La2Li2Si3 (Cmcm) by r2SCAN with spin–orbit coupling (remark: The undoped crystal's own electrons and holes change the coefficient by 10 μV/K or more up to 10²⁰ per cm³ at 300 K, up to 10²¹ at 600 K and up to 10²¹ at 900 K, and the second set's often at heavier doping and lower temperature too. Those values, of which some even have their sign reversed, hang on the overlap, and on giving electrons and holes the same relaxation time. r2SCAN can close a real gap) => undoped c-axis Seebeck coefficient at room temperature -14 uV/K, undoped c-axis Seebeck coefficient at 600 K -12 uV/K, undoped c-axis Seebeck coefficient at 900 K -7 uV/K
FeSi4P4 (P1) by r2SCAN with spin–orbit coupling (remark: The undoped crystal's own electrons and holes change the coefficient by 10 μV/K or more up to 10¹⁸ per cm³ at 900 K, and the second set's often at heavier doping and lower temperature too. Those values hang on the gap, and on giving electrons and holes the same relaxation time. r2SCAN usually makes a gap too narrow. HSE06 gives these bands a gap of 1.76 eV) => 600 K undoped thermopower along the axis of third-highest σ 183 uV/K